Calculated properties

DFT (r2SCAN) gives the (111) surface of B2 TiRh in Pm-3m (ending in Ti over Rh) a work function φ of 2.89 eV.